compound	system	theory	remark	zinc-67 quadrupolar coupling C_Q [MHz]
amorphous In-Zn mixed oxide with a molar In-to-Zn ratio of 1:3	Zn atom (bonded to 4 O at 1.99 to 2.10 Å), pristine structure from quench run 5	r²SCAN with semicore states	such values missed their lab check; a learned potential made the glass; the sign means little, as η is near 1	-17.3